Calculations on Li2MgZrO4 (P2/c, no. 13) with r2SCAN meta-GGA yield a formation enthalpy of -3.0 eV/atom. Calculations on BaMgAsH (P3m1) with r2SCAN meta-GGA yield a net spin moment of 0.0 μB/atom. With r2SCAN meta-GGA, we obtain for Sr2Ni3Si3P6 (R32, no. 155) a net spin moment of 0.0 μB/atom. Calculations on ScHfCo2 (Fm-3m) with r2SCAN meta-GGA yield a largest site-resolved magnetic moment of 1.23 μB, a magnetisation μ0M of 0.21 T, a Fermi-level spin polarization magnitude of 62 % and an E(lowest non-FM order) − E(FM) of 73 meV per magnetic atom.